monoclinic HfO₂, tungsten on the hafnium site adjacent to magnesium on the hafnium site, charge +1, spin 1/2, about C1 symmetry, nucleus: Mg with 7 O at 2.01 to 2.41 Å, part of the defect, 2.16 Å from the atom with the most spin by r2SCAN on HSE06 geometries (remark: this charge is never the stable one; the isotropic part lacks core polarization) => isotropic HFCC of magnesium-25 2.18 MHz, axial component b of the ²⁵Mg hyperfine tensor (A_∥ = A_iso + 2b) -0.20 MHz